Calculated properties

Q: What does rev-vdW-DF2//r²SCAN+rVV10 give for the reaction AlI2* + F* + SiI4(g) → AlI3* + SiFI3(g) at a top Al atom (originally bonded to 3 F and 3 O) on fluorinated α-Al2O3(0001), θ(F) = 10.2 nm⁻² (rebuilt surface, 1.37 nm² simulation cell) (remark: not checked against measurements; a state may be metastable; the starting site has a lower form; the surface has many rebuilt forms, and lower ones may exist)?
A: The reaction energy for uptake of the ligand is 0.90 eV.

Task: estimate the RPBE-D3//r²SCAN+rVV10 result for CF4 adsorbed on α-cristobalite SiO2(101) with 2.4 OSiMe3 and 2.4 OH per nm² (coverage 0.61 per nm², intact) (remark: not checked against measurements; one of several forms of this termination).
Answer: adsorption energy E_ads (negative = exothermic) -0.11 eV

Task: estimate the PBE0-D3(BJ)//ωB97X-D3(BJ) result for the gas-phase dissociative ionization e⁻ + ICl3 → ICl2 + Cl⁺ + 2 e⁻ (remark: not checked against measurements).
Answer: E_th (thermochemical, 0 K) 14.58 eV

Q: What does transition-state theory on rev-vdW-DF2 with r²SCAN+rVV10's prefactor give for one adsorbed Pd atom on the bare (100) surface of TiN (remark: the same calculation in r2SCAN+rVV10 missed its lab check on barriers; the program warned about an electronic state)?
A: The surface-diffusion hop rate per path, lowest-barrier direction, 25 °C is 8e+07 s⁻¹, the surface-diffusion hop rate per path, lowest-barrier direction, 100 °C is 4.7e+08 s⁻¹, the surface-diffusion hop rate per path, lowest-barrier direction, 250 °C is 3.6e+09 s⁻¹ and the surface-diffusion hop rate per path, lowest-barrier direction, 400 °C is 1.1e+10 s⁻¹.